compound  space group  case  theory  remark  result  expt.
monoclinic Mg2CdZnO4 (magnesium cadmium zinc oxide)  C2/m  -  GGA-PBEsol  doubtful  mh* (harmonic average over directions) 0.707 m0  -
trigonal Pb2MgBr6 (lead magnesium bromide)  P-3m1  -  PW91  -  mh* (harmonic average over directions) 1.665 m0  -
alpha-rhombohedral boron  -  -  GGA-PBE  -  mh* (harmonic average over directions) 0.282 m0  B (β-rhombohedral, R-3m): hole mass 1.8 m_e
rhombohedral Mg2TiGeO6  R3  uniaxial strain ε = -1% along [0001]  LDA  doubtful  mh* (harmonic average over directions) 1.549 m0  -
tetragonal CuAgCl2 (copper silver chloride)  P-4m2  -  AM05  -  mh* (harmonic average over directions) 0.686 m0  -
rhombohedral lithium bismuthate  R-3  -  GGA-PBE  -  mh* (harmonic average over directions) 3.522 m0  -
orthorhombic zinc metasilicate  Imm2  +1% isotropic strain within the (010) plane  PBEsol+D3  -  mh* (harmonic average over directions) 0.958 m0  -
orthorhombic LiAuTe (lithium gold telluride)  Fddd  -  r²SCAN  -  mh* (harmonic average over directions) 0.570 m0  -
monoclinic La4AgGaO8 (lanthanum silver gallium oxide)  C2/m  -  GGA-PBE  doubtful  mh* (harmonic average over directions) 0.936 m0  -
lead(II) oxide  -  two-dimensional crystal, uniaxially strained in-plane by +2.4%, normal to a shortest lattice vector  WC  -  mh* (harmonic average over directions) 1.528 m0; energy relative to the unstrained structure 0.746 meV per atom; in-plane uniaxial stress (+ tensile, − compressive) 0.360 N/m  -
orthorhombic Pb3HfTi2O9 (lead hafnium titanium oxide)  Cmmm  -  r²SCAN+rVV10  doubtful  mh* (harmonic average over directions) 0.490 m0  -
AgHgSbS3  Cc  on the lattice of AgHgAsS3  GGA-PBEsol  -  mh* (harmonic average over directions) 0.485 m0  -
orthorhombic Tl2Ga2SeTe3  Pma2  -  GGA-PBE  -  mh* (harmonic average over directions) 0.581 m0; configurational energy (Fmm2 ordering taken as zero) 0.809 meV per atom  -
hexagonal antimony trisulfide  P6_1  2 GPa  LDA  -  mh* (harmonic average over directions) 1.868 m0  -
trigonal WMo2O6 (tungsten molybdenum oxide)  P3m1  -  rev-vdW-DF2  -  mh* (harmonic average over directions) 0.509 m0  -
monoclinic GeSi2O6  C2  +0.8% isotropic strain within the (100) plane  GGA-PBE  doubtful  mh* (harmonic average over directions) 3.392 m0  -